First-principles data

- tetragonal cobalt aluminum germanide (Co₄Al₃Ge) (P4/mmm, No. 123): DFT (PBEsol) ΔE_f -0.5 eV atom⁻¹
- POFCl2 (P21/c), at 2 GPa: MACE-MPA-0+D3(BJ) (machine-learned potential) atomic volume 19 Å3/atom